DFT results

## NaAuS2 (No. 113)
DFT-r2SCAN results
volume: 22.3 Å3/atom